Computed values

Hf5Si2N3 in R-3m / PET-OMat-S (machine-learned potential) / shear modulus (Hill average) 90.03 GPa / Young's modulus (Hill average) 231.2 GPa / elastic constant C11 266.9 GPa / elastic constant C12 108.4 GPa / elastic constant C13 146.6 GPa / elastic constant C33 273.1 GPa
VMoB in Cmcm / PET-OMat-S (machine-learned potential) / shear modulus (Hill average) 142.1 GPa / Young's modulus (Hill average) 359.3 GPa / Poisson's ratio (Hill average) 0.265 / longitudinal speed of sound in a polycrystal 7.616 km/s / transverse speed of sound in a polycrystal 4.308 km/s / elastic Debye temperature 633.7 K
intermetallic LaMnTiPb$_2$ in No. 119 / MACE-MPA-0 (machine-learned potential) (remark: not the ground state) / shear modulus (Hill average) 15.33 GPa / Young's modulus (Hill average) 42.36 GPa / elastic constant C11 66.71 GPa / elastic constant C12 53.61 GPa / elastic constant C13 53.71 GPa / elastic constant C33 84.74 GPa
intermetallic Mn$_3$FePt$_4$ in No. 123 / PBEsol (remark: not the ground state) / shear modulus (Hill average) 73.68 GPa / Young's modulus (Hill average) 194.2 GPa / elastic constant C11 284.6 GPa / elastic constant C12 59.19 GPa / elastic constant C13 175.9 GPa / elastic constant C33 270.0 GPa
calcium iodide CaI$_2$ in No. 62 / PBEsol / shear modulus (Hill average) 6.20 GPa / Young's modulus (Hill average) 15.91 GPa / Poisson's ratio (Hill average) 0.283 / longitudinal speed of sound in a polycrystal 2.248 km/s / transverse speed of sound in a polycrystal 1.238 km/s / elastic Debye temperature 119.9 K
In4NAsP2 in P3m1 / PET-OMat-S (machine-learned potential) / shear modulus (Hill average) 28.52 GPa / Young's modulus (Hill average) 74.03 GPa / elastic constant C11 96.51 GPa / elastic constant C12 43.11 GPa / elastic constant C13 37.13 GPa / elastic constant C33 123.9 GPa
intermetallic MnCoPd$_2$Cu$_8$ in No. 107 / MACE-MPA-0 (machine-learned potential) / shear modulus (Hill average) 52.67 GPa / Young's modulus (Hill average) 139.7 GPa / elastic constant C11 183.5 GPa / elastic constant C12 106.3 GPa / elastic constant C13 120.2 GPa / elastic constant C33 151.6 GPa
SnCo2SeS2 in C2/m / PET-OMat-S (machine-learned potential) / shear modulus (Hill average) 34.23 GPa / Young's modulus (Hill average) 88.03 GPa / Poisson's ratio (Hill average) 0.286 / longitudinal speed of sound in a polycrystal 4.342 km/s / transverse speed of sound in a polycrystal 2.377 km/s / elastic Debye temperature 304.8 K